[r2SCAN with HSE06 band edges] BeGeN2 (I-42d), Be vacancy: emission bandwidth at room temperature for electron capture by a center of charge -1 = 0.55 eV
[hybrid DFT (HSE06)] zinc-blende gallium phosphide (No. 216), vacant Ga site (Va_{Ga}) (remark: further charges may be stable): emission bandwidth at room temperature for electron capture by a center of charge -2 = 0.27 eV